DFT results

r2SCAN+rVV10 gives Ba2Cu2Si (space group R-3m, no. 166) a maximum ρλ over the transport axes of 80.8 ×10⁻¹⁶ Ω m².